Ag1 Ba1 S3 Y1 in No. 63 by r²SCAN → atomic volume 24 A^3/atom
Ba1 Mo6 Se6 in No. 174 by r²SCAN → atomic volume 24 A^3/atom